We ran r2SCAN on HSE06 geometries on a vacancy–vacancy defect pair (V_O–V_O) in α-quartz silicon(IV) oxide (charge -1, spin 1/2, about C2 symmetry, nucleus: O with 2 Si at 1.59 to 1.68 Å, 1.68 Å from the atom with the most spin, mean of 2 alike) and found that its ¹⁷O NQCC is -5.38 MHz and its spin density integrated over the atom's Voronoi cell is 0.022 electrons. We ran PBEsol on HSE06 geometries on a Ge–H defect pair (Ge_Al–H_i) in alpha-aluminum(III) oxide in No. 167 (charge +1, spin 1/2, about C1 symmetry, nucleus: O with 3 Al at 1.85 to 1.99 Å and 1 Ge at 1.93 Å, 1.93 Å from the atom with the most spin) (remark: this charge is never the stable one; the sign means little, as η is near 1) and found that its ¹⁷O NQCC is -2.64 MHz. We ran DD-PBE0 on HSE06 geometries on a W interstitial defect (W_i) in monoclinic hafnium(IV) oxide (charge +3, spin 1/2, about C1 symmetry, nucleus: O with 1 W at 2.05 Å and 3 Hf at 2.17 to 2.19 Å, 2.05 Å from the atom with the most spin) (remark: the sign means little, as η is near 1) and found that its ¹⁷O NQCC is 3.03 MHz. We ran DD-PBE0 on HSE06 geometries on a N–vacancy defect pair (N_O–V_In) in indium gallium zinc oxide (InGaZnO4) in No. 10 (Ga and Zn ordered in rows, charge 0, spin 1, on the In site with 6 O at a mean 2.19 Å and the O site with 1 Ga and 3 In at a mean 2.15 Å, about C1 symmetry, nucleus: O with 2 Ga at 1.87 to 2.19 Å and 2 Zn at 1.95 to 1.97 Å, 3.06 Å from the atom with the most spin) (remark: the sign means little, as η is near 1) and found that its ¹⁷O NQCC is 2.61 MHz.